When CuAg2Pt (Cmmm) (lattice parameters set to PtPd2Cu values) is calculated with r2SCAN, the electron-phonon coupling constant λ is 0.125 and the average distance an electron travels between collisions at 300 K is 37.11 nm.
We ran PBEsol on InAgPtMg (F-43m) (lattice parameters set to MgPtCuIn values) (remark: doubtful: two programs disagree under PBEsol) and found that its electron-phonon coupling constant λ is 0.314.
We ran r2SCAN on Zr4C3N (Pm-3m) (lattice parameters set to Ti4C3N values) and found that its electron-phonon coupling constant λ is 0.325 and its average distance an electron travels between collisions at 300 K is 20.14 nm.
We ran r2SCAN on AlMgCa (Imma) and found that its electron-phonon coupling constant λ is 0.368 and its average distance an electron travels between collisions at 300 K is 9.129 nm.
We ran r2SCAN on Zn2ScMg (Fm-3m) and found that its electron-phonon coupling constant λ is 0.262 and its average distance an electron travels between collisions at 300 K is 13.10 nm.
When TiHfC2 (Pmmn) (lattice parameters set to HfZrC2 values) is calculated with PBEsol, the electron-phonon coupling constant λ is 0.325 and the average distance an electron travels between collisions at 300 K is 9.615 nm.
We ran r2SCAN on CuNb2Si2 (Immm) and found that its electron-phonon coupling constant λ is 0.375 and its average distance an electron travels between collisions at 300 K is 6.225 nm.
We ran PBEsol on Sc6Y2O (Fm-3m) (remark: doubtful) and found that its electron-phonon coupling constant λ is 0.798 and its average distance an electron travels between collisions at 300 K is 1.451 nm.
When CrB-type ScSi (Cmcm) is calculated with PBEsol, the electron-phonon coupling constant λ is 0.222 and the average distance an electron travels between collisions at 300 K is 9.277 nm.
We ran r2SCAN on α-calcium metal and found that its electron-phonon coupling constant λ is 0.129 and its average distance an electron travels between collisions at 300 K is 22.68 nm.
We ran r2SCAN on nickel monotelluride (Cmcm) and found that its electron-phonon coupling constant λ is 0.277 and its average distance an electron travels between collisions at 300 K is 9.409 nm.
When TiHfN2 (Pmma) (lattice parameters set to HfMoN2 values) is calculated with PBEsol, the electron-phonon coupling constant λ is 0.501 and the average distance an electron travels between collisions at 300 K is 5.120 nm.
We ran r2SCAN on MgZrCuAg (F-43m) and found that its electron-phonon coupling constant λ is 0.293 and its average distance an electron travels between collisions at 300 K is 8.427 nm.
We ran r2SCAN on ZrHfB2 (Amm2) and found that its electron-phonon coupling constant λ is 0.425 and its average distance an electron travels between collisions at 300 K is 4.970 nm.
When ZnY2Sb (Amm2) is calculated with r2SCAN, the electron-phonon coupling constant λ is 0.305 and the average distance an electron travels between collisions at 300 K is 5.124 nm.
When ZrHf3N4 (Pmm2) (lattice parameters set to Hf3TiN4 values) is calculated with PBEsol, the electron-phonon coupling constant λ is 0.324 and the average distance an electron travels between collisions at 300 K is 11.60 nm.